rev-vdW-DF2 gives the (101) surface plane of Sr<sub>2</sub>Cu (space group I4/mcm, tetragonal) (12.9 Å film) (remark: doubtful: it includes the strain energy of another functional's geometry) a specific surface energy of 0.5 J/m^2.

rev-vdW-DF2 predicts that the (100) surface of ScHfSn (space group P4/nmm) (10.5 Å film) (remark: doubtful: it includes the strain energy of another functional's geometry) has a specific surface energy of 1.7 J/m^2.